First-principles data

BEEF-vdW gives the (10-10) surface of SrLa2Cu6 intermetallic [P6/mmm] (12.8 Å thin film) a workfunction of 3.5 eV. OFR2 predicts that the (100) surface of V5Al2 intermetallic [C2/m] (13.7 Å thin film) has a workfunction of 3.9 eV. HSE06 hybrid DFT gives the (100) surface of hafnium titanium tantalum germanide HfTiTa2Ge2 [I4mm] (5.7 Å thin film) a workfunction of 4.0 eV. r2SCAN meta-GGA predicts that the (010) surface of Sr3Mg2Al4 [C2/m] (7.2 Å film) has a workfunction of 2.8 eV. HSE06 hybrid DFT gives the (010) surface of magnesium platinum silicide MgPt2Si2 [C2/m] (13.7 Å thin film) a workfunction of 4.3 eV. DFT (PBEsol) predicts that the (010) surface of PtNi2Cu3 intermetallic [Cm] (7.8 Å thin film) has a workfunction of 4.7 eV. r2SCAN meta-GGA predicts that the (010) surface of CrIrNi intermetallic [P2_1/m] (8.3 Å thin film) has a workfunction of 5.2 eV. r2SCAN meta-GGA gives D019 SnTi3(0001) surface (7.0 Å thin film) a workfunction of 4.3 eV. r²SCAN+rVV10 gives the (100) surface of TiPdNiAu intermetallic [I-4m2] (7.7 Å thin film) a workfunction of 4.6 eV. r2SCAN meta-GGA gives the (10-11) surface of Cu3Al2 intermetallic [R-3m] (9.3 Å thin film) a workfunction of 4.4 eV. DFT (PBEsol) gives Rh2LaSi2N(100) surface [I4/mmm] (8.0 Å thin film) a workfunction of 4.1 eV. DFT (PBEsol) predicts that L21 InCu2Mn(110) surface (8.6 Å thin film) has a workfunction of 4.4 eV. EV93 gives the (10-10) surface of TaWCo4 intermetallic [P-3m1] (12.1 Å thin film) a workfunction of 3.8 eV. r²SCAN+SOC predicts that the (110) surface of Pt2AgB [P21/m] (12.5 Å film) has a workfunction of 5.0 eV. HSE06 hybrid DFT gives Hf4GeC2P(11-20) surface [P-6m2] (6.6 Å thin film) a workfunction of 3.4 eV. WC gives a film, in (101) orientation, of Ta2Al intermetallic (~10 Å thick) a workfunction of 4.2 eV.